Calculated properties

According to r2SCAN meta-GGA, an O atom (bonded to 2 Ga and 1 Zn; 3.57 Å from the defect) at an O vacancy (charge 0; the missing O was bonded to 1 In and 2 Zn; nearest metals In at 1.7 Å, Zn at 1.7 Å, Zn at 2.9 Å, Ga at 3.1 Å and Ga at 3.3 Å) in low-density a-InGaZnO₄ model with ρ = 5.24 g·cm⁻³ (remark: such values missed their lab check; a learned potential made the glass) has a ¹⁷O QCC (C_Q) of 5.99 MHz and an asymmetry parameter of the nuclear quadrupole interaction of 0.30.